Computed values

At the r2SCAN level, BaNi2Sn2 (No. 12) shows a ΔHf of -0.42 eV/atom.
At the r2SCAN+rVV10 level, BaBe2O3 (No. 194) shows a ΔHf of -2.88 eV/atom.